First-principles data

With r2SCAN meta-GGA, we obtain for Sc3GeSi4 [Amm2, #38] a net spin moment of 0.0 μB per atom. Calculations on the (130) surface of beta-WB [Cmcm] with r2SCAN meta-GGA yield an E_surf of 2.5 J/m². With vdW-DF-cx, we obtain for boron monoselenide [P-3m1, #164] a calculated Eg of 1.7 eV. With r2SCAN meta-GGA, we obtain for TiV2O4 [Fd-3m, #227] a crystallographic density Dx of 4.67 g/cm³ and a cohesive energy (E_coh) of 6.40 eV atom⁻¹. With r2SCAN meta-GGA, we obtain for CoOs3As8 [P2/m] a net spin moment of 0.0 μB per atom. Calculations on CaYNi2Ga2 [P4mm, #99] with r2SCAN meta-GGA yield a cell volume per atom of 19 Å³ per atom. Calculations on Cu17Mg7O24 [Pmm2] with r2SCAN+U yield a largest atomic magnetic moment of 0.71 μ_B, a saturation magnetization of 0.02 T and an energy of the lowest non-ferromagnetic order relative to the ferromagnetic state of -79 meV per magnetic atom. With HSE06 hybrid DFT, we obtain for PbCd15Ga16O16N16 [P1, #1] a cell volume per atom of 14 Å³ per atom.